First-principles data

Crystal; Case; Method; Remark; Result
O vacancy in the vicinity of the a-In2O3/a-HfO2 interface; 1.0 Å into the amorphous HfO2 from interface 1, total charge 0, reaction: the O vacancy + H2 → 2 H on its cations; HSE06; "one path at one site in one model; an end point may not be fully relaxed; may include a change elsewhere in the stack; the path dips below its start; not checked against measurements"; energy of the final state relative to the initial state -1.11 eV
N atom transfer from adsorbed CH3N to the Si-terminated (112) surface of tetragonal MoSi2, leaving CH3*; -; RPBE//rev-vdW-DF2; -; Ea from the adsorbed reactant 1.91 eV